SiH3 adsorbed on the Ru(0001) surface with 1.9 preadsorbed acetylacetonate ligands per nm², 1.59 nm² cell, acac: acetylacetonate | optB88-vdW//rev-vdW-DF2 (remark: the same calculation in rev-vdW-DF2 missed its lab check on clean surfaces; a bond is so stretched that an adsorbate may be little more than its pieces) | ΔE_form (ref. SiH4(g) and H2(g)): -2.17 eV